First-principles data

* cubic YPd3S4 (space group Pm-3n), r2SCAN structure: HSE ballistic-limit conductance per cross-sectional area, current crossing the (001) plane 0.233 ×10¹⁵ S/m², ballistic-limit conductance per cross-sectional area, current crossing the (110) plane 0.260 ×10¹⁵ S/m², ballistic-limit conductance per cross-sectional area, current crossing the (111) plane 0.276 ×10¹⁵ S/m²
* orthorhombic Ni5Ga3 (space group Cmmm), r2SCAN structure, axes c < a < b: HSE ballistic-limit conductance per cross-sectional area, current crossing the (111) plane 0.569 ×10¹⁵ S/m²
* C15 SrPd2, r2SCAN structure: HSE ballistic-limit conductance per cross-sectional area, current crossing the (001) plane 0.248 ×10¹⁵ S/m², ballistic-limit conductance per cross-sectional area, current crossing the (110) plane 0.246 ×10¹⁵ S/m², ballistic-limit conductance per cross-sectional area, current crossing the (111) plane 0.256 ×10¹⁵ S/m²
* cubic ZrCu2Cd (space group Fm-3m), r2SCAN structure: r²SCAN + SOC ballistic-limit conductance per cross-sectional area, current crossing the (001) plane 0.449 ×10¹⁵ S/m², ballistic-limit conductance per cross-sectional area, current crossing the (110) plane 0.472 ×10¹⁵ S/m², ballistic-limit conductance per cross-sectional area, current crossing the (111) plane 0.490 ×10¹⁵ S/m²